First-principles data

Calculations on MgZnO2 in Cmmm with ensemble Monte Carlo (on r²SCAN's valleys corrected by HSE06) yield a mean velocity of electrons over their first 50 nm at 300 kV/cm of 1.89 10⁷ cm/s and a drift velocity of electrons at 300 kV/cm of 2.00 10⁷ cm/s.
Calculations on LiZnGaN2 in P-4m2 with ensemble Monte Carlo (on r²SCAN's valleys corrected by HSE06) yield a mean velocity of electrons over their first 50 nm at 300 kV/cm of 3.91 10⁷ cm/s and a drift velocity of electrons at 300 kV/cm of 2.16 10⁷ cm/s.